First-principles data

We ran HSE06 on NaZnP (space group P4/nmm) and found that its calculated band gap is 1.77 eV.